Computed values

CdKFBrCl (space group P1); AM05 (remark: doubtful: it includes the strain energy of another functional's geometry); E_f: -1.82 eV/atom
CsGdO2 (space group P63/mmc); SOGGA; net magnetization: 1.75 Bohr magnetons per atom
Zr₃S₂SeTe₃ (space group R3); r2SCAN+D3(BJ); average volume per atom: 27.4 A^3/atom
Al₄Ga₄Te₃SeS₄ (space group P3m1), -3% strain applied along the [112̄0] axis; HSE06+D3; a: 7.565 angstrom; c-axis lattice parameter: 8.379 angstrom; density: 3.983 g/cm^3; mean distance to the closest neighbouring atom: 2.419 angstrom; shortest Te nearest-neighbour distance: 2.581 angstrom; maximum first-shell Te–neighbour separation r_max: 2.607 angstrom
C₃IN (space group P2₁/m); HSE06+D3; calculated minimum direct band gap: 4.434 eV
Na2PdI6 (space group R-3); r2SCAN+D3(BJ); minimum optical phonon frequency ω_min at the Γ point (imaginary modes negative): 35.02 1/cm
M'-TaYO₄, [010]–[001] shear strain: +3.6%; HSE06 hybrid DFT; mean distance to the closest neighbouring atom: 1.970 angstrom; shortest Ta nearest-neighbour distance: 1.863 angstrom; maximum first-shell Ta–neighbour separation r_max: 2.212 angstrom
Au₃LiNaKP₂ (space group R3m); HSE06 hybrid DFT; calculated energy gap: 0.66 eV
Pt₄Co₅Ti (space group P4/mmm), constrained to the TiCo₅Al₄ lattice; DFT (PBEsol); reflectance at 589 nm: 63.09 %; refractive index at 589 nm: 2.982; imaginary refractive index (589 nm): 4.057; refractive index at 193 nm: 1.277; imaginary refractive index (193 nm): 2.068
TiBi₂SrO₆ (space group R3); BEEF-vdW (remark: doubtful: it includes the strain energy of another functional's geometry); E_f: -2.15 eV/atom
HgSnPb₂Te₄ (space group P2/m); r2SCAN meta-GGA; average volume per atom: 32.5 A^3/atom
Sn₂IrCd (space group Cmcm); DFT (PBEsol); reflectance at 589 nm: 54.36 %; refractive index at 589 nm: 3.583; imaginary refractive index (589 nm): 3.224; refractive index at 193 nm: 0.986; imaginary refractive index (193 nm): 2.368
Co₆CrY (space group P4/mmm); DFT-LDA (remark: doubtful); elastic stiffness constant C44: 108.8 GPa; Voigt-Reuss-Hill Poisson ratio ν_VRH: 0.293; longitudinal acoustic velocity (polycrystalline average): 6.228 km s⁻¹; transverse wave speed c_T in a polycrystalline solid: 3.369 km s⁻¹; θ_D from the mean sound velocity: 498.9 K
Pt₃Hf₂Si₄ (space group P3̄m1); r2SCAN meta-GGA (remark: doubtful: two programs disagree under PBEsol); imaginary refractive index (589 nm): 2.111; refractive index at 193 nm: 2.115
Cr₂TaCN₂ (space group P3m1); MS2 (remark: doubtful: it includes the strain energy of another functional's geometry); E_f: -0.36 eV/atom
PtZrHfS₃Se₃ (space group Cm); PET-OMAD-S+D3(BJ) (machine-learned potential); G_H: 30.59 GPa; polycrystalline Young's modulus (Hill): 76.32 GPa; Voigt-Reuss-Hill Poisson ratio ν_VRH: 0.248